Simulation summary

With DFT-r2SCAN, we obtain for Al substituting for Zn (14-fold site) in Pd4Zn2GaSn (P4/mmm) (1 in 8) a lattice constant a of 4.322 Å, a lattice constant c of 6.455 Å, a mean distance from the doped site to its 14 nearest neighbours of 2.889 Å and a change in volume per atom of 0.168 %.